According to PBEsol, ε-ZrH2 (space group I4/mmm, tetragonal) has a resistivity at 300 K of 13 μΩ cm.